First-principles data

Within r²SCAN+rVV10, CsEuPSe₄ (space group P2₁/m) is found to have a C46 of -4.7 GPa.

Within r2SCAN, body-centered cubic elemental sodium is found to have a C11 of 8.7 GPa, a C12 of 7.1 GPa and a C44 of 6.3 GPa. When it is measured, the C11 is 7.3 GPa (cubic, single crystal, 298 K, adiabatic), the C12 is 6.25 GPa (single crystal, 298 K) and the C44 is 4.2 GPa (bcc).

Al₃Ba₂Ge₄Mg (space group P4̄m2) was studied in r2SCAN, where its plasma frequency equals 4.84 eV, its root-mean-square Fermi velocity equals 8.85 ×10⁵ m/s, its bulk resistivity × electron mean free path equals 20.8 ×10⁻¹⁶ Ω m², its minimum plasma energy ħω_p equals 1.02 eV, its maximum plasma frequency equals 5.88 eV and its product of resistivity and electron mean free path along the most favourable axis equals 14.3 ×10⁻¹⁶ Ω m².

Within r2SCAN, HoInIr (space group P6̄2m) is found to have a perceptual lightness L* of 74, a color coordinate a* of 5, a b* value of -3 and a colour coordinate C* (CIELAB) of 6.